Computed values

* LaAuGa3 (I4mm): r2SCAN meta-GGA principal EFG component Vzz at the Au site -3.56 ×10²¹ V/m², asymmetry parameter of the electric field gradient at Au 0.00
* Rb8Au3OBr3 (R-3m): r2SCAN+rVV10 principal EFG component Vzz at the Au site -2.74 ×10²¹ V/m², asymmetry parameter of the electric field gradient at Au 0.92, abs(CQ) for Au 36.2 MHz, maximum gold nuclear quadrupole resonance (NQR) frequency 20.5 MHz
* SrAu3Sc4O12 (Im-3): r2SCAN meta-GGA principal EFG component Vzz at the Au site -7.28 ×10²¹ V/m², asymmetry parameter of the electric field gradient at Au 0.96, abs(CQ) for Au 96.3 MHz, maximum gold nuclear quadrupole resonance (NQR) frequency 55.0 MHz
* BaPtZn2Ga (Imm2): r2SCAN meta-GGA principal EFG component Vzz at the Pt site -9.53 ×10²¹ V/m², asymmetry parameter of the electric field gradient at Pt 0.65
* RbHgNpTe3 (Cmcm): r2SCAN+rVV10 principal EFG component Vzz at the Hg site -13.9 ×10²¹ V/m², asymmetry parameter of the electric field gradient at Hg 0.51
* IrIn4S (Imma): r2SCAN meta-GGA principal EFG component Vzz at the Ir site -13.3 ×10²¹ V/m², asymmetry parameter of the electric field gradient at Ir 0.98, abs(CQ) for Ir 262 MHz, maximum iridium nuclear quadrupole resonance (NQR) frequency 150 MHz
* HfPdPtZn (I-4m2): r2SCAN meta-GGA principal EFG component Vzz at the Hf site -2.87 ×10²¹ V/m², abs(CQ) for Hf 234 MHz, maximum hafnium nuclear quadrupole resonance (NQR) frequency 50.1 MHz
* CaAu2Sn (P63/mmc): r2SCAN meta-GGA principal EFG component Vzz at the Au site -2.45 ×10²¹ V/m², asymmetry parameter of the electric field gradient at Au 0.00
* NpOsSi (Pnma): r2SCAN meta-GGA principal EFG component Vzz at the Os site 9.92 ×10²¹ V/m², asymmetry parameter of the electric field gradient at Os 0.34, abs(CQ) for Os 206 MHz, maximum osmium nuclear quadrupole resonance (NQR) frequency 105 MHz
* ZrIrPtCu (Pmmm): r2SCAN meta-GGA principal EFG component Vzz at the Ir site 18.9 ×10²¹ V/m², asymmetry parameter of the electric field gradient at Ir 0.72
* CaPt2Al (P63/mmc): r2SCAN meta-GGA principal EFG component Vzz at the Pt site 6.80 ×10²¹ V/m², asymmetry parameter of the electric field gradient at Pt 0.00
* Y3IrPtIn3 (P-6): r2SCAN meta-GGA principal EFG component Vzz at the Pt site 30.7 ×10²¹ V/m², asymmetry parameter of the electric field gradient at Pt 0.00
* Sr2LaAu2 (P4/mbm): r2SCAN meta-GGA principal EFG component Vzz at the Au site -6.95 ×10²¹ V/m², asymmetry parameter of the electric field gradient at Au 0.73, abs(CQ) for Au 91.9 MHz, maximum gold nuclear quadrupole resonance (NQR) frequency 49.9 MHz
* MnPt2Sn4 (R-3m): r2SCAN meta-GGA principal EFG component Vzz at the Pt site -2.99 ×10²¹ V/m², asymmetry parameter of the electric field gradient at Pt 0.00
* Y3InSe (Pnma): r2SCAN+rVV10 principal EFG component Vzz at the In site 12.7 ×10²¹ V/m², asymmetry parameter of the electric field gradient at In 0.40, abs(CQ) for In 238 MHz, maximum indium nuclear quadrupole resonance (NQR) frequency 39.1 MHz, principal EFG component Vzz at the Se site -1.30 ×10²¹ V/m², asymmetry parameter of the electric field gradient at Se 0.84
* IrCu5 (C2/m): r2SCAN meta-GGA principal EFG component Vzz at the Ir site 4.96 ×10²¹ V/m², asymmetry parameter of the electric field gradient at Ir 0.39, abs(CQ) for Ir 97.8 MHz, maximum iridium nuclear quadrupole resonance (NQR) frequency 50.1 MHz
* CaRhIrSi2 (I-4m2): r2SCAN meta-GGA principal EFG component Vzz at the Ir site 3.45 ×10²¹ V/m², asymmetry parameter of the electric field gradient at Ir 0.00
* SrRuIrAs2 (I-4m2): r2SCAN meta-GGA principal EFG component Vzz at the Ru site 1.15 ×10²¹ V/m²
* CaMg3Ir (P21/m): r2SCAN meta-GGA principal EFG component Vzz at the Ir site 14.8 ×10²¹ V/m², asymmetry parameter of the electric field gradient at Ir 0.38
* LaIr12B6 (R-3m): r2SCAN meta-GGA principal EFG component Vzz at the B site -0.48 ×10²¹ V/m²
* Nb5Pt (Cmmm): r2SCAN meta-GGA principal EFG component Vzz at the Pt site -4.64 ×10²¹ V/m², asymmetry parameter of the electric field gradient at Pt 0.51
* LiBa3Os2O9 (P63/mmc): r2SCAN meta-GGA principal EFG component Vzz at the Os site -4.60 ×10²¹ V/m², asymmetry parameter of the electric field gradient at Os 0.00, abs(CQ) for Os 95.7 MHz, maximum osmium nuclear quadrupole resonance (NQR) frequency 47.8 MHz
* PtCu14Au (Amm2): r2SCAN meta-GGA principal EFG component Vzz at the Pt site -10.4 ×10²¹ V/m², asymmetry parameter of the electric field gradient at Pt 0.38, principal EFG component Vzz at the Au site -19.9 ×10²¹ V/m², asymmetry parameter of the electric field gradient at Au 0.20, abs(CQ) for Au 263 MHz, maximum gold nuclear quadrupole resonance (NQR) frequency 132 MHz
* La4Au2O (Cmce): r2SCAN meta-GGA principal EFG component Vzz at the Au site 31.4 ×10²¹ V/m², asymmetry parameter of the electric field gradient at Au 0.63, abs(CQ) for Au 415 MHz, maximum gold nuclear quadrupole resonance (NQR) frequency 221 MHz
* Na2Tl3OsO6 (C2/m): r2SCAN meta-GGA principal EFG component Vzz at the Os site 10.7 ×10²¹ V/m², asymmetry parameter of the electric field gradient at Os 0.92
* HgAl2Te3S (P1): r2SCAN+rVV10 principal EFG component Vzz at the Hg site 16.1 ×10²¹ V/m², asymmetry parameter of the electric field gradient at Hg 0.45, abs(CQ) for Hg 150 MHz, maximum mercury nuclear quadrupole resonance (NQR) frequency 77.6 MHz
* WRh4Pt4 (I4/mmm): r2SCAN meta-GGA principal EFG component Vzz at the W site -2.82 ×10²¹ V/m², principal EFG component Vzz at the Rh site -0.66 ×10²¹ V/m², asymmetry parameter of the electric field gradient at Rh 0.45, principal EFG component Vzz at the Pt site -3.32 ×10²¹ V/m², asymmetry parameter of the electric field gradient at Pt 0.25
* Hg2AuInS4 (I-42m): r2SCAN+rVV10 principal EFG component Vzz at the Hg site -2.27 ×10²¹ V/m², asymmetry parameter of the electric field gradient at Hg 0.00, abs(CQ) for Hg 21.3 MHz, maximum mercury nuclear quadrupole resonance (NQR) frequency 10.6 MHz, principal EFG component Vzz at the Au site 4.32 ×10²¹ V/m², asymmetry parameter of the electric field gradient at Au 0.00
* Rh5IrPt2 (I4/mmm): r2SCAN meta-GGA principal EFG component Vzz at the Ir site -3.75 ×10²¹ V/m², asymmetry parameter of the electric field gradient at Ir 0.00, abs(CQ) for Ir 74.0 MHz, maximum iridium nuclear quadrupole resonance (NQR) frequency 37.0 MHz, principal EFG component Vzz at the Pt site 2.18 ×10²¹ V/m², asymmetry parameter of the electric field gradient at Pt 0.00
* CePtZn (Pnma): r2SCAN meta-GGA principal EFG component Vzz at the Pt site 33.5 ×10²¹ V/m², asymmetry parameter of the electric field gradient at Pt 0.47
* ordered Ba2.5Sr0.5Ag2 (C2/m): r2SCAN meta-GGA principal EFG component Vzz at the Sr site 4.49 ×10²¹ V/m², asymmetry parameter of the electric field gradient at Sr 0.41, abs(CQ) for Sr 33.1 MHz, maximum strontium nuclear quadrupole resonance (NQR) frequency 5.45 MHz
* SrPdAuSn2 (P4/nmm): r2SCAN meta-GGA principal EFG component Vzz at the Au site -4.32 ×10²¹ V/m², asymmetry parameter of the electric field gradient at Au 0.00, abs(CQ) for Au 57.1 MHz, maximum gold nuclear quadrupole resonance (NQR) frequency 28.5 MHz